DFT results

La₂Ni₄CoSi₃ (P4̄m2) (+5.4% shear strain between [100] and [001]) was studied in r²SCAN, where its N(E) within ~0.2 eV of EF equals 0.724 states/eV per atom, its spin polarization near EF equals -16.48 %, its highest spin magnetic moment among all atomic sites equals 1.941 μ_B, its strain energy per atom equals 10.48 meV per atom and its σ_shear equals 3.843 GPa.
C₈H₇SbO₂ (P2₁) was studied in r²SCAN, where its direction-averaged optical dielectric constant equals 3.239 and its directionally averaged long-wavelength refractive index equals 1.800.
CmO₂ (Fm3̄m) (-1.5% biaxial strain in the (111) plane) was studied in EV93, where its highest spin magnetic moment among all atomic sites equals 6.281 μ_B.
In₆N₄PAs (P3m1) (+1% biaxial strain in the (0001) plane) was studied in GGA-PBEsol, where its half-trace of the in-plane stress tensor (compression negative) equals 1.640 GPa.
Within HSE06+D3(BJ), HfNbMo₂S₈ (P6̄m2) is found to have a formation energy from the elements of -1.19 eV per atom.
Mg2Mo4NiRh5 (I4/mmm) (-1% biaxial strain in the (001) plane) was studied in GGA-PBEsol, where its volume per atom equals 14.1 Å³ per atom.
Within GGA-PBEsol, FeCo₃Pd (P1) (P1 order) is found to have a formation energy from the elements of 0.07 eV per atom.
Within r²SCAN, Ti₄Ir₂Co₄NiPtAl₄ (I4̄2m) (+2% uniaxial strain along [001]) is found to have an a-axis lattice constant of 5.949 angstrom, a c lattice constant of 12.18 angstrom, a density of 9.043 g/cm³, an avg. NN distance rNN of 2.573 angstrom, a shortest Ni–neighbor distance in the first coordination shell of 2.558 angstrom and a distance from Ni to its farthest first-shell neighbor of 2.564 angstrom.
Ni₅ZnAl₂ (Cmmm) was studied in HSE, where its calculated bandgap energy equals 0.00 eV.
Within r²SCAN, CePtSi (P6₃/mmc) (on the lattice of CeNiSi) is found to have a second-order elastic constant C33 of 184.6 GPa, a second-order elastic constant C44 of 55.56 GPa, a νH of 0.369, a polycrystalline longitudinal sound velocity of 4.901 km/s, a transverse acoustic velocity vT in polycrystalline form of 2.233 km/s and an elastic Debye temperature θD of 282.9 K.
Mg₅ZnSe₃Te₃ (P3m1) (-1.5% biaxial strain in the (11-20) plane) was studied in BLYP, where its harmonic mean of the directional hole effective masses equals 0.377 m₀, its strain energy per atom equals 2.754 meV per atom and its half-trace of the in-plane stress tensor (compression negative) equals -0.934 GPa.
Within GGA-PBEsol, In₄AlP₄Sb (Imm2) (at 1 GPa) is found to have a photon energy at which the absorption coefficient reaches 10 μm⁻¹ of 1.980 eV, a power reflection coefficient at 589 nm of 37.28 %, a refractive index n (λ = 589 nm) of 4.047, a refractive index n (λ = 193 nm) of 1.041 and a k (193 nm) of 2.382.
Pb₄STe₃ (R3̄m) (R3m order with 25% unlike pairs) was studied in r²SCAN, where its calculated bandgap energy equals 0.90 eV.
Within vdW-DF3-opt1, NbWMoTe₆ (P3m1) is found to have a volume per atom of 25.5 Å³ per atom.
Rb₂Sc₂Bi₂S (I4/mmm) was studied in GGA-PBEsol, where its calculated bandgap energy equals 0.00 eV.
Within GGA-PBEsol, CrNi₂AuN (P4/mmm) (remark: not the ground state) is found to have a spin polarization near EF of 11.41 %, an isotropic shear modulus μ (Hill approximation) of 88.75 GPa, a modulus of elasticity (Hill average) of 234.7 GPa, a second-order elastic constant C11 of 337.2 GPa, a second-order elastic constant C12 of 165.2 GPa and a second-order elastic constant C13 of 136.7 GPa.
C16H4F6P2Te2 (P-1) was studied in DFT-LDA, where its harmonic mean of the directional hole effective masses equals 1.542 m₀.
C14H8S2 (P21/c) (on the lattice of C14H8Se2) was studied in rVV10, where its bulk modulus B0 equals 8 GPa.
Within BEEF-vdW, HfPd₂Cu (P4/mmm) is found to have a formation energy from the elements of -0.55 eV per atom.
Within MS0, ScTi₂AlO₆ (R3) (on the lattice of ScTi2VO6) is found to have a total magnetic moment per atom of 0.20 μ_B/atom.
Within MACE-MPA-0 (machine-learned potential), Ta₃NbC₅ (Cm) is found to have a lowest optical phonon frequency at Γ (imaginary shown as negative) of 90.25 cm⁻¹.
alpha-Mg2V2O7 (P21/c) (-2% uniaxial strain along [010]) was studied in DFT-LDA, where its strain energy per atom equals 2.030 meV per atom and its σ (uniaxial, tension positive) equals -2.780 GPa.
Within GGA-PBEsol, Cr2Co3Ir3 (Fmmm) (+2.25% uniaxial strain along [100], other dimensions held) (remark: doubtful) is found to have a N(E) within ~0.2 eV of EF of 0.997 states/eV per atom, a spin polarization near EF of 32.58 %, a highest spin magnetic moment among all atomic sites of 1.681 μ_B, a strain energy per atom of 7.710 meV per atom and a σ (uniaxial, tension positive) of 8.162 GPa.
Hf2Co (I4/mcm) was studied in rMS-RPBEl, where its volume per atom equals 17.6 Å³ per atom.